Calculated properties

* c-elemental silicon, Tc_i center, ground-state configuration in each charge state: r²SCAN isotropic elastic dipole in charge state -1 with the Fermi level at the VBM (positive for lattice expansion) -0.2 eV
* B1 magnesium monoxide, F_i center, most stable configuration on the diffusion path: r²SCAN (remark: not checked against measurements) isotropic elastic dipole in charge state -1 with the Fermi level at the VBM (positive for lattice expansion) 20.0 eV
* B2 NiAl (Pm-3m), Pt on Al's site: r²SCAN (remark: not checked against measurements) triply degenerate eigenvalue of the elastic dipole tensor (> 0 for dilatation of the crystal) 3.0 eV